compound & symmetry & theory & calculated band-gap energy [eV] \\
\hline
VO(SeO$_{4}$) & C2/c & HSE06 & 2.6 \\